With r2SCAN+rVV10, we obtain for a C atom (in C6H15InN; bonded to 2 H, N and C) of reacted (3-dimethylaminopropyl)dimethylindium (split into C6H15InN (on O) and CH3 (on In)) on bare amorphous InGaZnO4 substrate (adsorbed at a surface density of 0.86 × 10¹⁴ per cm²) (remark: one small patch, and a learned potential made the glass; other products may be lower) a shortest bond length C-H of 1.09 Å, a longest bond length C-H of 1.10 Å, a bond length C-N of 1.48 Å, a bond length C-C of 1.53 Å and a height above the adsorbate-free surface's top heavy atom of 1.3 Å.
With r2SCAN+rVV10, we obtain for a C atom (in C7H12HfNO; bonded to 3 H and N; one of 2 alike) of the adsorbed product of the step O-Hf(C5H5)(NMe2)2* + H2O → O-Hf(C5H5)(NMe2)(OH)* + HNMe2 (earlier: HfCp(NMe2)3 binds at O-H and loses NMe2 as HNMe2) on α-cristobalite SiO2(101) surface with 4.9 single silanol groups per nm² (adsorbed at a surface density of 0.61 × 10¹⁴ per cm²) (remark: the product may have lower forms) a shortest bond length C-H of 1.09 Å, a longest bond length C-H of 1.10 Å, a bond length C-N of 1.46 Å and a height above the adsorbate-free surface's top heavy atom of 2.7 Å.
Calculations on a C atom (in C6H18N3Si; bonded to 3 H and N; C-N 1.48 Å; one of 5 alike) of reacted SiH(NMe2)3 (split into C6H18N3Si (on Ru) and H (on Ru)) on Ru(0001) (clean surface) (adsorbed at a surface density of 0.99 × 10¹⁴ per cm²) with r2SCAN+rVV10 (remark: other products may be lower) yield a shortest bond length C-H of 1.09 Å, a longest bond length C-H of 1.10 Å and a height above the adsorbate-free surface's top heavy atom of 2.8 Å.